Computed values

| Crystal | Space group | Functional | Result |
|---|---|---|---|
| K2PbI4 | I4/mmm | r2SCAN | crystal density 4.04 g cm⁻³; energy relative to competing phases 47 meV/atom; cohesive energy per atom 2.63 eV per atom |
| potassium magnesium telluride (K2MgTe2) | Ibam | PBE | crystal density 3.07 g cm⁻³; energy relative to competing phases -79 meV/atom; cohesive energy per atom 2.67 eV per atom |
| actinium magnesium sulfide (Ac2MgS4) | Fddd | r2SCAN | crystal density 4.79 g cm⁻³; energy relative to competing phases 131 meV/atom; cohesive energy per atom 5.10 eV per atom |
| perovskite CdVO3 | Pnma | r2SCAN | crystal density 6.65 g cm⁻³; energy relative to competing phases 44 meV/atom; cohesive energy per atom 4.94 eV per atom; total density of states (TDOS) at EF 0.26 per eV per atom |